DFT results

optB88-vdW//r2SCAN+rVV10 run on amorphous Al2O3 with 7.2 OH/nm², inhibitor layer of CF3C2H4SH (bound by CF3C2H4SH + OH* → C3H4SF3* + H2O), 1.11 nm² cell (remark: r2SCAN+rVV10 missed its lab check on layers' densities and losses; one patch of a glass that a learned potential made; the slab has a lower form) finished: incremental reaction energy per molecule from 0 to 0.9 molecules per nm² = -0.17 eV, incremental reaction energy per molecule from 0.9 to 1.8 molecules per nm² = -0.25 eV
RPBE//r2SCAN+rVV10 run on bare ruthenium(0001), inhibitor layer of methoxytrimethylsilane (bound by SiMe3(OMe) → SiC4H11O* + ½ H2), 1.57 nm² cell (remark: r2SCAN+rVV10 missed its lab check on layers' densities and losses; a molecule has in effect broken) finished: incremental reaction energy per molecule from 0.6 to 1.3 molecules per nm² = 0.65 eV, incremental reaction energy per molecule from 1.3 to 1.9 molecules per nm² = 0.81 eV, incremental reaction energy per molecule from 1.9 to 2.5 molecules per nm² = 1.57 eV, incremental reaction energy per molecule from 2.5 to 3.2 molecules per nm² = 3.31 eV
HSE06-D3(BJ)//r2SCAN+rVV10 run on dried amorphous SiO2, with strained, exposed Si and 1.4 free OH per nm², inhibitor layer of butanethiol (bound by BuSH → C4H9S* + H*, opening a bond of the surface), 1.45 nm² cell (remark: r2SCAN+rVV10 missed its lab check on layers' densities and losses; one more molecule would fit; one patch of a glass that a learned potential made; sensitive to the site; the slab has a lower form) finished: incremental reaction energy per molecule from 0 to 0.7 molecules per nm² = -2.92 eV, incremental reaction energy per molecule from 0.7 to 1.4 molecules per nm² = -1.44 eV
r2SCAN+rVV10 run on bare copper(111), inhibitor layer of butylamine (bound by BuNH2 → C4H10N* + ½ H2), 1.48 nm² cell (remark: this method missed its lab check on layers' densities and losses; the full layer is unfavourable at 200 °C and 100 Pa) finished: incremental reaction energy per molecule from 5.4 to 6.1 molecules per nm² = -0.01 eV, incremental reaction energy per molecule from 6.1 to 6.7 molecules per nm² = 2.13 eV
r2SCAN+rVV10 run on bare tungsten(110), inhibitor layer of butyltrihydroxysilane (bound by Si(nBu)(OH)3 → SiC4H11O3* + ½ H2), 1.48 nm² cell (remark: this method missed its lab check on layers' densities and losses) finished: incremental reaction energy per molecule from 0 to 0.7 molecules per nm² = -2.56 eV, incremental reaction energy per molecule from 0.7 to 1.3 molecules per nm² = -2.76 eV, incremental reaction energy per molecule from 1.3 to 2 molecules per nm² = -2.70 eV, incremental reaction energy per molecule from 2 to 2.7 molecules per nm² = -2.70 eV, incremental reaction energy per molecule from 2.7 to 3.4 molecules per nm² = -2.98 eV, incremental reaction energy per molecule from 3.4 to 4 molecules per nm² = -3.35 eV
rev-vdW-DF2 run on pristine (001) facet of monoclinic-phase HfO2, ordered monolayer of the amine C8H19N (R-NH2 → RNH2*, R = octyl) (remark: not checked against measurements; a small difference, which magnifies errors; at one density or more, includes a rearrangement of the surface) finished: grafting energy per additional molecule between grafting densities of 2.53 and 3.79 nm⁻² (negative = favourable) = -1.8 eV
RPBE//r2SCAN+rVV10 run on bare molybdenum(110), inhibitor layer of methanethiol (bound by MeSH → CH3S* + ½ H2), 1.54 nm² cell (remark: r2SCAN+rVV10 missed its lab check on layers' densities and losses; its electronic state is in doubt) finished: incremental reaction energy per molecule from 5.2 to 6.5 molecules per nm² = -0.54 eV, incremental reaction energy per molecule from 6.5 to 7.2 molecules per nm² = 0.13 eV, incremental reaction energy per molecule from 7.2 to 7.8 molecules per nm² = 0.23 eV, incremental reaction energy per molecule from 7.8 to 8.5 molecules per nm² = 1.80 eV
rev-vdW-DF2//r2SCAN+rVV10 run on clean TiN(100) surface, inhibitor layer of trichloro(propyl)silane (bound by Si(nPr)Cl3 → SiC3H7Cl2* + Cl*), 1.78 nm² cell (remark: r2SCAN+rVV10 missed its lab check on layers' densities and losses; its electronic state is in doubt) finished: incremental reaction energy per molecule from 0 to 0.6 molecules per nm² = -2.19 eV, incremental reaction energy per molecule from 0.6 to 1.1 molecules per nm² = -2.11 eV, incremental reaction energy per molecule from 1.1 to 1.7 molecules per nm² = -1.93 eV, incremental reaction energy per molecule from 1.7 to 2.2 molecules per nm² = -1.33 eV
r2SCAN+rVV10 on rev-vdW-DF2 geometries run on pristine Cu2O(111), ordered monolayer of the carboxylic acid C7H6O2 (R-COOH → RCOO* + H*, R = phenyl, H* on a surface anion) (remark: not checked against measurements; a non-stoichiometric surface may be more stable; a small difference, which magnifies errors; at one density or more, not every molecule is bonded to the surface; at one density or more, protons moved, so the layer isn't quite the equation's product; at one density or more, includes a rearrangement of the surface) finished: grafting energy per additional molecule between grafting densities of 3.23 and 4.84 nm⁻² (negative = favourable) = -1.3 eV
r2SCAN+rVV10 run on amorphous Si3N4 with 4.3 NH2 and 4.3 NH per nm², inhibitor layer of butylamine (bound by BuNH2 → C4H11N*), 1.16 nm² cell (remark: this method missed its lab check on layers' densities and losses; one patch of a glass that a learned potential made; sensitive to the site; the slab has a lower form) finished: incremental reaction energy per molecule from 0 to 0.9 molecules per nm² = -1.02 eV